Calculated properties

Q: What does DFT (r2SCAN) give for KInSb4 (space group Fdd2)?
A: The shear modulus is 13 GPa and the Young's modulus is 33 GPa.

Task: estimate the DFT (r2SCAN) result for cubic In2O3.
Answer: shear modulus 64 GPa and Young's modulus 172 GPa
As measured, In2O3 (phase not stated) has a Young's modulus of 160.03 GPa (film, 298 K, crystallised by plasma bombardment at -800 V bias, on glass, 30 nm indentation depth, nanoindentation).

Task: estimate the DFT (r2SCAN) result for wurtzite InN.
Answer: shear modulus 57 GPa and Young's modulus 150 GPa

Q: What does DFT (r2SCAN) give for V4CP3 (space group P-3m1)?
A: The shear modulus is 114 GPa and the Young's modulus is 280 GPa.

Task: estimate the DFT (r2SCAN) result for Mn3Si (space group Fm-3m).
Answer: shear modulus 83 GPa and Young's modulus 217 GPa

Task: estimate the r2SCAN+rVV10 result for KBaHgAs (space group F-43m).
Answer: shear modulus 18 GPa and Young's modulus 46 GPa

Q: What does DFT (r2SCAN) give for the hafnium beryllium boride Hf4BeB7 (space group P-6m2, No. 187)?
A: The shear modulus is 241 GPa and the Young's modulus is 541 GPa.

Task: estimate the r2SCAN+rVV10 result for Mg1 P4 Te1 (space group Pmn21, No. 31).
Answer: shear modulus 18 GPa and Young's modulus 45 GPa

Task: estimate the DFT (r2SCAN) result for Si13As9 (space group P2/m).
Answer: shear modulus 17 GPa and Young's modulus 39 GPa

Task: estimate the DFT (r2SCAN) result for tetragonal SnP.
Answer: shear modulus 43 GPa and Young's modulus 105 GPa

Task: estimate the r2SCAN+rVV10 result for BiZn4Sb7O16 (space group P1).
Answer: shear modulus 24 GPa and Young's modulus 62 GPa

Task: estimate the r2SCAN+rVV10 result for Ge1 Pb1 Sn1 Te3 (space group Cm, No. 8).
Answer: shear modulus 22 GPa and Young's modulus 54 GPa